r²SCAN gives tetragonal BaSrNb₂O₆ (P4/mmm, tetragonal) (external pressure of 20 GPa) a change in volume of -8.454 %.